DFT results

Within HSE, a Pb substitutional on Ga in ordered IrIn0.5Ga0.5 in P4/mmm (site fraction 1/8) is found to have a density of states within about 0.4 eV of the Fermi level of 0.241 states/eV per atom.